| compound | space group | case | experiment | theory | result |
|---|---|---|---|---|---|
| ordered Hf₀.₅Zr₀.₅O₂ | No. 7 | La–Ta defect pair (LaZr–TaHf), ordered alloy phase | - | DFT (r2SCAN) | transition level above valence band (+1/0) -0.01 eV; transition level above valence band (0/-1) 4.06 eV |
| Al₂B₂BaO₇ | No. 155 | Si atom occupying a B lattice site (SiB), in the growth limit that most favours this defect | - | r2SCAN with HSE06 band edges | formation energy with Fermi level in mid gap 2.07 eV |
| MgV2O4 | I41/a | - | MgV2O4 (magnesiocoulsonite, spinel, Fd-3m): density = 4.31 g/cm³ (natural mineral) | r2SCAN+U | energy above hull 0.0 meV/atom; density 4.22 g/cm³ |
| SiTeZr | No. 129 | neutral Te-site vacancy (VTe), at the Te-rich extreme | - | r2SCAN+rVV10 | formation energy 3.11 eV |